Calculated properties

Compound & Symmetry & Case & Method & Remark & Isotropic ⁶⁹Ga hyperfine coupling a [MHz] & Axial ⁶⁹Ga hyperfine coupling b (A∥ = a + 2b) [MHz] \\
\hline
wurtzite GaN & P63mc & P on N's site next to interstitial H, charge 0, spin 1/2, about Cs symmetry, nucleus: Ga with 4 N at 1.95 to 1.97 Å and 1 H at 2.22 Å, 2.22 Å from the atom with the most spin, mean of 2 alike & PBEsol on HSE06 geometries & this charge is never the stable one; the isotropic part lacks core polarization & -21.1 & 5.79 \\
monoclinic gallium oxide & - & gallium-site vacancy (V$_{Ga}$), charge -1, spin 1, on the Ga site with 4 O at a mean 1.84 Å, about C2h symmetry, nucleus: Ga with 6 O at 1.97 to 2.03 Å, part of the defect, 3.72 Å from the atom with the most spin & HSE06 & the isotropic part lacks core polarization & -1.82 & 0.38 \\
zincblende gallium arsenide & F$\bar{4}$3m & gallium-site vacancy (V$_{Ga}$), charge 0, spin 3/2, about C3v symmetry, nucleus: Ga with 4 As at 2.45 to 2.47 Å, 4.63 Å from the atom with the most spin, mean of 6 alike & HSE06 & the isotropic part lacks core polarization & -10.3 & 2.64 \\
InGaZnO$_{4}$ (IGZO) & P2/m & substitutional manganese on the gallium site (Mn$_{Ga}$), Ga and Zn ordered in rows, charge +2, spin 1, about Cs symmetry, nucleus: Ga with 5 O at 1.85 to 2.09 Å, 3.35 Å from the atom with the most spin, mean of 2 alike & r2SCAN on HSE06 geometries & the isotropic part lacks core polarization; in a test radical the isotropic part was over 25% off the all-electron value & 12.5 & 0.52 \\